## intermetallic MgPtNiAl in F4̄3m, neutral Pt vacancy (V_{Pt}), calculated in a cell of 32 atoms
r2SCAN results
average displacement of first-nearest-neighbor atoms away from the defect site: -0.093 Å
maximum host-atom displacement Δr_max: 0.243 Å

## TiPtO₄ (titanium platinum oxide) in I4₁md, (110) surface, thickness t = 13.8 Å
HSE12+SOC results
calculated band gap E_g: 2.39 eV